Simulation summary

We ran r2SCAN + a Boltzmann size-effect model on LiRuGa2 (space group Fm-3m, #225) ((111) single crystal, in-plane transport perpendicular to [10-1], fully diffuse surface scattering (p = 0)) (remark: not checked against measurements; its bulk resistivity comes from a calculation that missed its lab check) and found that its 295 K resistivity of a square nanowire, 5 nm × 5 nm cross-section is 39.7 μΩ-cm, its 295 K resistivity of a square nanowire, 10 nm × 10 nm cross-section is 31.1 μΩ-cm and its 295 K resistivity of a square nanowire, 20 nm × 20 nm cross-section is 27.0 μΩ-cm. We ran RPBE + a Boltzmann size-effect model on B2 IrAl (space group Pm-3m, #221) (orientation-averaged, single crystal, diffuse surface scattering (p = 0)) (remark: not checked against measurements; its bulk resistivity comes from a calculation that missed its lab check) and found that its 295 K resistivity of a square nanowire, 5 nm × 5 nm cross-section is 51.6 μΩ-cm, its 295 K resistivity of a square nanowire, 10 nm × 10 nm cross-section is 29.4 μΩ-cm, its 295 K resistivity of a square nanowire, 20 nm × 20 nm cross-section is 17.6 μΩ-cm and its 295 K resistivity of a square nanowire, 50 nm × 50 nm cross-section is 9.81 μΩ-cm. We ran r2SCAN + a Boltzmann size-effect model on LiCu2Ge (space group Fm-3m, #225) ((111) single crystal, in-plane transport perpendicular to [10-1], fully diffuse surface scattering (p = 0)) (remark: not checked against measurements; its bulk resistivity comes from a calculation that missed its lab check) and found that its 295 K resistivity of a square nanowire, 5 nm × 5 nm cross-section is 25.0 μΩ-cm, its 295 K resistivity of a square nanowire, 10 nm × 10 nm cross-section is 15.9 μΩ-cm and its 295 K resistivity of a square nanowire, 20 nm × 20 nm cross-section is 11.4 μΩ-cm. We ran r2SCAN + a Boltzmann size-effect model on PdCd (space group P4/mmm) ((110) top surface, current along [001], single crystal with fully diffuse surfaces) (remark: not checked against measurements; its bulk resistivity comes from a calculation that missed its lab check) and found that its 295 K resistivity of a square nanowire, 5 nm × 5 nm cross-section is 19.6 μΩ-cm, its 295 K resistivity of a square nanowire, 10 nm × 10 nm cross-section is 10.9 μΩ-cm and its 295 K resistivity of a square nanowire, 20 nm × 20 nm cross-section is 6.46 μΩ-cm. We ran r2SCAN + a Boltzmann size-effect model on LiIrGa2 (space group Fm-3m) ((001) top surface, current along [110], single crystal with fully diffuse surfaces) (remark: not checked against measurements; its bulk resistivity comes from a calculation that missed its lab check) and found that its 295 K resistivity of a square nanowire, 5 nm × 5 nm cross-section is 33.7 μΩ-cm, its 295 K resistivity of a square nanowire, 10 nm × 10 nm cross-section is 25.3 μΩ-cm and its 295 K resistivity of a square nanowire, 20 nm × 20 nm cross-section is 21.2 μΩ-cm. We ran r2SCAN + a Boltzmann size-effect model on TiNi2Cu (space group Pmmn, #59) ((100)-oriented top face, current direction [001], single-crystalline, specularity p = 0, a axis shorter than b) (remark: not checked against measurements; its bulk resistivity comes from a calculation that missed its lab check) and found that its 295 K resistivity of a square nanowire, 5 nm × 5 nm cross-section is 86.3 μΩ-cm, its 295 K resistivity of a square nanowire, 10 nm × 10 nm cross-section is 56.5 μΩ-cm and its 295 K resistivity of a square nanowire, 20 nm × 20 nm cross-section is 41.6 μΩ-cm. When B2 RhZn (orientation-averaged, single crystal, diffuse surface scattering (p = 0)) is calculated with PBEsol + a Boltzmann size-effect model (remark: not checked against measurements; its bulk resistivity comes from a calculation that missed its lab check), the 295 K resistivity of a square nanowire, 5 nm × 5 nm cross-section is 19.2 μΩ-cm, the 295 K resistivity of a square nanowire, 10 nm × 10 nm cross-section is 12.1 μΩ-cm, the 295 K resistivity of a square nanowire, 20 nm × 20 nm cross-section is 8.50 μΩ-cm and the 295 K resistivity of a square nanowire, 50 nm × 50 nm cross-section is 6.34 μΩ-cm. When C11b WSi2 ((001) single crystal, transport along [100], fully diffuse surface scattering (p = 0)) is calculated with r2SCAN + a Boltzmann size-effect model (remark: not checked against measurements; its bulk resistivity comes from a calculation that missed its lab check), the 295 K resistivity of a square nanowire, 5 nm × 5 nm cross-section is 91.4 μΩ-cm, the 295 K resistivity of a square nanowire, 10 nm × 10 nm cross-section is 54.0 μΩ-cm and the 295 K resistivity of a square nanowire, 20 nm × 20 nm cross-section is 34.0 μΩ-cm. We ran PBEsol + a Boltzmann size-effect model on hcp Re (space group P6_3/mmc, #194) (orientation-averaged, single crystal, diffuse surface scattering (p = 0)) (remark: not checked against measurements; the lattice has imaginary phonons at 295 K in one or more functionals) and found that its 295 K resistivity of a square nanowire, 5 nm × 5 nm cross-section is 25.0 μΩ-cm, its 295 K resistivity of a square nanowire, 10 nm × 10 nm cross-section is 18.7 μΩ-cm, its 295 K resistivity of a square nanowire, 20 nm × 20 nm cross-section is 15.5 μΩ-cm and its 295 K resistivity of a square nanowire, 50 nm × 50 nm cross-section is 13.7 μΩ-cm. We ran r2SCAN + a Boltzmann size-effect model on CaNi2Si (space group P63/mmc) ((10-10) top surface, current in that plane and perpendicular to [-12-10], single crystal with fully diffuse surfaces) (remark: not checked against measurements; its bulk resistivity comes from a calculation that missed its lab check) and found that its 295 K resistivity of a square nanowire, 5 nm × 5 nm cross-section is 161 μΩ-cm, its 295 K resistivity of a square nanowire, 10 nm × 10 nm cross-section is 98.2 μΩ-cm and its 295 K resistivity of a square nanowire, 20 nm × 20 nm cross-section is 67.0 μΩ-cm. We ran r2SCAN + a Boltzmann size-effect model on MoPt2-type VNi2 ((011) single crystal, in-plane transport perpendicular to [100], fully diffuse surface scattering (p = 0)) (remark: not checked against measurements; its bulk resistivity comes from a calculation that missed its lab check) and found that its 295 K resistivity of a square nanowire, 5 nm × 5 nm cross-section is 86.9 μΩ-cm, its 295 K resistivity of a square nanowire, 10 nm × 10 nm cross-section is 61.6 μΩ-cm and its 295 K resistivity of a square nanowire, 20 nm × 20 nm cross-section is 49.2 μΩ-cm. We ran r2SCAN + a Boltzmann size-effect model on LaPd (space group Cmcm) ((110) top surface, current in that plane and perpendicular to [001], single crystal with fully diffuse surfaces) (remark: not checked against measurements; its bulk resistivity comes from a calculation that missed its lab check) and found that its 295 K resistivity of a square nanowire, 5 nm × 5 nm cross-section is 67.7 μΩ-cm, its 295 K resistivity of a square nanowire, 10 nm × 10 nm cross-section is 47.6 μΩ-cm and its 295 K resistivity of a square nanowire, 20 nm × 20 nm cross-section is 38.0 μΩ-cm. When Rh2Si (space group Pnma, #62) ((011) single crystal, in-plane transport perpendicular to [100], fully diffuse surface scattering (p = 0)) is calculated with r2SCAN + a Boltzmann size-effect model (remark: not checked against measurements; its bulk resistivity comes from a calculation that missed its lab check), the 295 K resistivity of a square nanowire, 5 nm × 5 nm cross-section is 71.0 μΩ-cm, the 295 K resistivity of a square nanowire, 10 nm × 10 nm cross-section is 58.6 μΩ-cm and the 295 K resistivity of a square nanowire, 20 nm × 20 nm cross-section is 52.6 μΩ-cm. When NbPd2 (space group Immm, #71) ((010) single crystal, in-plane transport perpendicular to [100], fully diffuse surface scattering (p = 0)) is calculated with r2SCAN + a Boltzmann size-effect model (remark: not checked against measurements; its bulk resistivity comes from a calculation that missed its lab check), the 295 K resistivity of a square nanowire, 5 nm × 5 nm cross-section is 51.7 μΩ-cm, the 295 K resistivity of a square nanowire, 10 nm × 10 nm cross-section is 36.1 μΩ-cm and the 295 K resistivity of a square nanowire, 20 nm × 20 nm cross-section is 28.1 μΩ-cm. We ran r2SCAN + a Boltzmann size-effect model on CrB-type HfAl (space group Cmcm, #63) ((110) single crystal, in-plane transport perpendicular to [001], fully diffuse surface scattering (p = 0)) (remark: not checked against measurements; its bulk resistivity comes from a calculation that missed its lab check) and found that its 295 K resistivity of a square nanowire, 5 nm × 5 nm cross-section is 86.7 μΩ-cm, its 295 K resistivity of a square nanowire, 10 nm × 10 nm cross-section is 63.0 μΩ-cm and its 295 K resistivity of a square nanowire, 20 nm × 20 nm cross-section is 51.4 μΩ-cm. We ran r2SCAN + a Boltzmann size-effect model on ThCr2Si2-type ScCo2Si2 ((101) single crystal, transport along [010], fully diffuse surface scattering (p = 0)) (remark: not checked against measurements; its bulk resistivity comes from a calculation that missed its lab check) and found that its 295 K resistivity of a square nanowire, 5 nm × 5 nm cross-section is 58.0 μΩ-cm, its 295 K resistivity of a square nanowire, 10 nm × 10 nm cross-section is 38.6 μΩ-cm and its 295 K resistivity of a square nanowire, 20 nm × 20 nm cross-section is 28.4 μΩ-cm. When MgAu2Ga (space group P63/mmc) ((11-20) top surface, current in that plane and perpendicular to [1-100], single crystal with fully diffuse surfaces) is calculated with r2SCAN + a Boltzmann size-effect model (remark: not checked against measurements; its bulk resistivity comes from a calculation that missed its lab check), the 295 K resistivity of a square nanowire, 5 nm × 5 nm cross-section is 61.2 μΩ-cm, the 295 K resistivity of a square nanowire, 10 nm × 10 nm cross-section is 42.8 μΩ-cm and the 295 K resistivity of a square nanowire, 20 nm × 20 nm cross-section is 31.9 μΩ-cm. We ran r2SCAN + a Boltzmann size-effect model on L10 PdZn (space group P4/mmm) ((111) top surface, current in that plane and perpendicular to [1-10], single crystal with fully diffuse surfaces) (remark: not checked against measurements; its bulk resistivity comes from a calculation that missed its lab check) and found that its 295 K resistivity of a square nanowire, 5 nm × 5 nm cross-section is 15.1 μΩ-cm, its 295 K resistivity of a square nanowire, 10 nm × 10 nm cross-section is 9.66 μΩ-cm and its 295 K resistivity of a square nanowire, 20 nm × 20 nm cross-section is 6.64 μΩ-cm. We ran RPBE + a Boltzmann size-effect model on hexagonal TaSi2 (orientation-averaged, single crystal, diffuse surface scattering (p = 0)) (remark: not checked against measurements; its bulk resistivity comes from a calculation that missed its lab check) and found that its 295 K resistivity of a square nanowire, 5 nm × 5 nm cross-section is 78.5 μΩ-cm, its 295 K resistivity of a square nanowire, 10 nm × 10 nm cross-section is 57.2 μΩ-cm, its 295 K resistivity of a square nanowire, 20 nm × 20 nm cross-section is 46.4 μΩ-cm and its 295 K resistivity of a square nanowire, 50 nm × 50 nm cross-section is 40.0 μΩ-cm. When Heusler Ru2NbAl (orientation-averaged, single crystal, diffuse surface scattering (p = 0)) is calculated with r2SCAN+SOC + a Boltzmann size-effect model (remark: not checked against measurements; its bulk resistivity comes from a calculation that missed its lab check; it has a gap in HSE06, so may be no metal), the 295 K resistivity of a square nanowire, 5 nm × 5 nm cross-section is 498 μΩ-cm, the 295 K resistivity of a square nanowire, 10 nm × 10 nm cross-section is 277 μΩ-cm, the 295 K resistivity of a square nanowire, 20 nm × 20 nm cross-section is 164 μΩ-cm and the 295 K resistivity of a square nanowire, 50 nm × 50 nm cross-section is 94.3 μΩ-cm. When L12 TaIr3 (space group Pm-3m, #221) ((001) single crystal, in-plane transport perpendicular to [100], fully diffuse surface scattering (p = 0)) is calculated with r2SCAN + a Boltzmann size-effect model (remark: not checked against measurements; its bulk resistivity comes from a calculation that missed its lab check), the 295 K resistivity of a square nanowire, 5 nm × 5 nm cross-section is 33.8 μΩ-cm, the 295 K resistivity of a square nanowire, 10 nm × 10 nm cross-section is 21.3 μΩ-cm and the 295 K resistivity of a square nanowire, 20 nm × 20 nm cross-section is 14.6 μΩ-cm. We ran r2SCAN + a Boltzmann size-effect model on Ti3AlC2 (space group P6_3/mmc, #194) ((11-20) single crystal, transport along [1-100], fully diffuse surface scattering (p = 0)) (remark: not checked against measurements; its bulk resistivity comes from a calculation that missed its lab check) and found that its 295 K resistivity of a square nanowire, 5 nm × 5 nm cross-section is 29.6 μΩ-cm, its 295 K resistivity of a square nanowire, 10 nm × 10 nm cross-section is 21.3 μΩ-cm and its 295 K resistivity of a square nanowire, 20 nm × 20 nm cross-section is 16.8 μΩ-cm. When PdBi (space group P6_3/mmc, #194) ((10-10) single crystal, in-plane transport perpendicular to [-12-10], fully diffuse surface scattering (p = 0)) is calculated with r2SCAN + a Boltzmann size-effect model (remark: not checked against measurements; its bulk resistivity comes from a calculation that missed its lab check), the 295 K resistivity of a square nanowire, 5 nm × 5 nm cross-section is 43.1 μΩ-cm, the 295 K resistivity of a square nanowire, 10 nm × 10 nm cross-section is 27.8 μΩ-cm and the 295 K resistivity of a square nanowire, 20 nm × 20 nm cross-section is 19.8 μΩ-cm. When Pt7Cu (space group Fm-3m, #225) ((001) single crystal, transport along [110], fully diffuse surface scattering (p = 0)) is calculated with r2SCAN + a Boltzmann size-effect model (remark: not checked against measurements; its bulk resistivity comes from a calculation that missed its lab check), the 295 K resistivity of a square nanowire, 5 nm × 5 nm cross-section is 17.7 μΩ-cm, the 295 K resistivity of a square nanowire, 10 nm × 10 nm cross-section is 14.1 μΩ-cm and the 295 K resistivity of a square nanowire, 20 nm × 20 nm cross-section is 12.0 μΩ-cm.